DFT results

r²SCAN predicts that La3Fe2Si7 (Cmmm) (remark: With all its spins parallel, the crystal lies 26 meV per spin above this order in r2SCAN, which is far less than in the model. So its spins don't follow the model, and none of these values can be relied on) has a Néel temperature of 177 K, a mean-field transition temperature T_MF of 276 K, a magnon energy bandwidth of 187 meV, a spin-wave velocity v_sw (maximum) of 64 km/s and a spin-wave velocity along the slowest direction of 28 km/s.

r²SCAN predicts that La5Co2Ni (No. 140) has a Néel temperature of 455 K, a magnon energy bandwidth of 754 meV and a spin-wave velocity v_sw (maximum) of 79 km/s.